Crystal & Space group & System & Functional & Computed E$_{gap}$ [eV] \\
\hline
AuBi & - & (10-10) thin film, about 12 Å thick, with Pb for the outermost Bi & HSE06 & 0.00 \\
W2PdPt5 & C222 & - & PBEsol & 0.00 \\